## MnNi₅Ga₄ intermetallic (P4/mmm, #123)
PBEsol+SOC results
net magnetization: 0.4 μ_B/atom

## RbCaSbBr6 (P-31m)
AM05 results
V/N: 39 A^3/atom

## CoAu₂Pd intermetallic (P4/mmm, #123)
r²SCAN results
density of states within about 0.2 eV of the Fermi energy: 0.387 states/eV per atom
average electron speed at the Fermi level: 5.834 10⁵ m/s
spin polarization around the Fermi energy: -13.19 %
maximum spin magnetic moment on a single atom: 2.056 μB

## Pt₃In intermetallic (I4/mmm, #139), uniaxial strain ∥ [110]: +2.4%, transverse dimensions constant
SevenNet-0 (machine-learned potential) results
remark: doubtful: it relaxed to a cell whose proportions differ from the given one's by over 8%
strain energy: 7.672 meV atom⁻¹
uniaxial stress (+ tensile, − compressive): 5.790 GPa